Calculated properties

The etch step (*O)TiF3 + HF(g) → *OH + TiF4(g) (HF breaking the last Ti-O back bond; once the site has reacted with 2 HF; Ti in place of the reacting Si atom; the site also has a dative bond to *OH) on α-cristobalite SiO2(101) with 4.9 single silanols per nm² (1.63 nm² cell) was studied in HSE06-D3(BJ)//r²SCAN+rVV10, where its theoretical gap of the thin slab with its surface states (before the step) equals 5.86 eV, its highest occupied level of the slab (before the step, relative to vacuum) equals -9.14 eV, its lowest unoccupied level of the slab (before the step, relative to vacuum) equals -3.28 eV, its theoretical gap of the thin slab with its surface states (at the transition state) equals 5.41 eV, its theoretical gap of the thin slab with its surface states (after the step, with any gaseous product gone) equals 7.47 eV and its highest occupied level of the slab (after the step, with any gaseous product gone, relative to vacuum) equals -8.82 eV.

The etch step (*Ge)SiCl3 → *GeCl + SiCl2(g) (SiCl2 leaving; once the site has reacted with 2 HCl) on Cl-terminated Si$_{0.5}$Ge$_{0.5}$(100)-(2×1) with one Cl per dimer atom (at the Si that starts bonded to Cl at 2.03, Cl at 2.03, Cl at 2.04 and Ge at 2.43 Å, whose 2.03 Å bond breaks, whose 2.43 Å bond breaks, 1.22 nm² cell) was studied in r²SCAN+rVV10 (remark: includes the strain of a crowded layer; its k-points omit Γ, so the gap may be too wide; one random arrangement of the alloy), where its theoretical gap of the thin slab with its surface states (before the step) equals 1.60 eV and its theoretical gap of the thin slab with its surface states (at the transition state) equals 0.81 eV.

Within HSE06-D3(BJ)//r²SCAN+rVV10, a neutral Ga atom on Si's site in 4H-SiC(000$\bar{1}$) with an adlayer of H (0.98 nm² cell) (remark: a state is metallic, and so sensitive to the k-mesh; its electronic state is in doubt; its k-points omit Γ, so the gap may be too wide) is found to have a theoretical gap of the thin slab with its surface states (with Ga in the second atomic layer) of 0.12 eV, a highest occupied level of the slab (with Ga in the second atomic layer, relative to vacuum) of -4.65 eV, a lowest unoccupied level of the slab (with Ga in the second atomic layer, relative to vacuum) of -4.54 eV, a theoretical gap of the thin slab with its surface states (with Ga in the fourth atomic layer) of 0.12 eV, a highest occupied level of the slab (with Ga in the fourth atomic layer, relative to vacuum) of -4.50 eV and a lowest unoccupied level of the slab (with Ga in the fourth atomic layer, relative to vacuum) of -4.38 eV.

The reaction Si-H* + SiH2(NEt2)2 → Si-SiH2(NEt2)* + HNEt2 (ligand exchange on a hydrogen-ended surface) on H/Si(111) at a coverage of one H on each first-layer Si (1.15 nm² cell) was studied in r²SCAN+rVV10 (remark: its k-points omit Γ, so the gap may be too wide), where its theoretical gap of the thin slab with its surface states (before the step) equals 1.43 eV and its theoretical gap of the thin slab with its surface states (after the step, with any gaseous product gone) equals 1.43 eV.

Within HSE06-D3(BJ)//r²SCAN+rVV10, the etch step (*N)2(*NCl)GaCl → the surface without it + GaCl(g) (GaCl leaving; once the site has reacted with 1 Cl2) on uncovered GaN (10$\bar{1}$0) crystal face (0.99 nm² cell) is found to have a theoretical gap of the thin slab with its surface states (before the step) of 2.86 eV, a highest occupied level of the slab (before the step, relative to vacuum) of -6.86 eV, a lowest unoccupied level of the slab (before the step, relative to vacuum) of -3.99 eV, a theoretical gap of the thin slab with its surface states (after the step, with any gaseous product gone) of 0.96 eV, a highest occupied level of the slab (after the step, with any gaseous product gone, relative to vacuum) of -6.29 eV and a lowest unoccupied level of the slab (after the step, with any gaseous product gone, relative to vacuum) of -5.33 eV.

Within HSE06-D3(BJ)//r²SCAN+rVV10, the etch step (*N)(*O)2Si(NH2) + HF(g) + H2O(g) → (*N)(*O)2SiF + H2O(g) + NH3(g) (HF replacing NH2, with H2O as the proton's relay) on amorphous Si$_{2}$N$_{2}$O surface bearing 1.7 NH$_{2}$ groups, 3.4 OH groups and 3.4 NH groups per square nanometer (at the Si that starts bonded to O at 1.63, O at 1.64, N at 1.71 and N at 1.72 Å, whose 1.71 Å bond breaks, 1.18 nm² cell) (remark: its edge-sharing tetrahedra may be unusually reactive; one patch of a glass that a learned potential made; one site of one small amorphous model; the surface is metastable, as it has a lower form) is found to have a theoretical gap of the thin slab with its surface states (after the step, with any gaseous product gone) of 5.27 eV, a highest occupied level of the slab (after the step, with any gaseous product gone, relative to vacuum) of -6.69 eV and a lowest unoccupied level of the slab (after the step, with any gaseous product gone, relative to vacuum) of -1.43 eV.

The reaction N-SiH(NMe2)2* + NH2 → N-Si(NMe2)2* + NH3 (hydrogen abstraction by a radical; following N-H* + SiH(NMe2)3 → N-SiH(NMe2)2* + HNMe2; the grafted Si is bonded to one NH of the surface) on (0001) surface of β-Si$_{3}$N$_{4}$ covered with NH$_{2}$ (6.0 nm⁻²) and NH (6.0 nm⁻²) (1.50 nm² cell) was studied in HSE06-D3(BJ)//r²SCAN+rVV10, where its theoretical gap of the thin slab with its surface states (before the step) equals 4.17 eV, its highest occupied level of the slab (before the step, relative to vacuum) equals -5.00 eV, its lowest unoccupied level of the slab (before the step, relative to vacuum) equals -0.83 eV, its theoretical gap of the thin slab with its surface states (after the step, with any gaseous product gone) equals 2.71 eV, its highest occupied level of the slab (after the step, with any gaseous product gone, relative to vacuum) equals -4.30 eV and its lowest unoccupied level of the slab (after the step, with any gaseous product gone, relative to vacuum) equals -1.59 eV.

A neutral O atom on C's site in 4H-SiC(000$\bar{1}$) with an adlayer of H (0.98 nm² cell) was studied in HSE06-D3(BJ)//r²SCAN+rVV10 (remark: a state is metallic, and so sensitive to the k-mesh; its electronic state is in doubt; its k-points omit Γ, so the gap may be too wide), where its theoretical gap of the thin slab with its surface states (with O in the top atomic layer, without that site's H) equals 0.07 eV.

Within HSE06-D3(BJ)//r²SCAN+rVV10, the etch step (*Ge)2(*GeH)GeH + NH3(g) → (*Ge)2GeH(NH2) + *GeH2 (NH3 breaking the Ge-Ge dimer bond) on H-Ge(100) surface (2×1, 1 H on each dimer atom) (1.28 nm² cell) (remark: its k-points omit Γ, so the gap may be too wide) is found to have a theoretical gap of the thin slab with its surface states (before the step) of 1.74 eV, a highest occupied level of the slab (before the step, relative to vacuum) of -5.11 eV, a lowest unoccupied level of the slab (before the step, relative to vacuum) of -3.37 eV and a theoretical gap of the thin slab with its surface states (with the products adsorbed) of 1.86 eV.

Within HSE06-D3(BJ)//r²SCAN+rVV10, the etch step *AlF + *NH + HCl(g) → *AlF-Cl + *NH-H (HCl splitting its H-Cl bond over AlF and NH) on AlN(10$\bar{1}$0) surface passivated with one fluorine atom on every top-layer aluminum and one hydrogen atom on every top-layer nitrogen (0.93 nm² cell) is found to have a theoretical gap of the thin slab with its surface states (before the step) of 6.05 eV, a highest occupied level of the slab (before the step, relative to vacuum) of -9.18 eV, a lowest unoccupied level of the slab (before the step, relative to vacuum) of -3.14 eV, a theoretical gap of the thin slab with its surface states (at the transition state) of 6.04 eV and a theoretical gap of the thin slab with its surface states (with the products adsorbed) of 6.03 eV.

Within HSE06-D3(BJ)//r²SCAN+rVV10, the reaction O-H* + AlMe2(OiPr) → O-AlMe2* + iPrOH (first ligand exchange) on hydroxylated α-Al2O3(0001), with 15.3 bridging OH per nm² (1.37 nm² cell) is found to have a theoretical gap of the thin slab with its surface states (before the step) of 5.65 eV, a highest occupied level of the slab (before the step, relative to vacuum) of -6.32 eV, a lowest unoccupied level of the slab (before the step, relative to vacuum) of -0.67 eV, a theoretical gap of the thin slab with its surface states (at the transition state) of 5.54 eV, a theoretical gap of the thin slab with its surface states (after the step, with any gaseous product gone) of 5.67 eV and a highest occupied level of the slab (after the step, with any gaseous product gone, relative to vacuum) of -6.65 eV.

Within r²SCAN+rVV10, the etch step *ZrF4 + HCl(g) → *ZrF4-Cl + H (on 1 O) (HCl splitting its H-Cl bond) on fluorinated monoclinic ZrO2(-111), with 18.0 F per nm² (at a site with one Zr that starts bonded to O at 1.97, O at 1.99, O at 2.24, F at 2.02, F at 2.07, F at 2.16 and F at 2.36 Å, 1.33 nm² cell) (remark: the saddle may be that of another motion; the surface is metastable, as it has a lower form) is found to have a theoretical gap of the thin slab with its surface states (at the transition state) of 3.61 eV.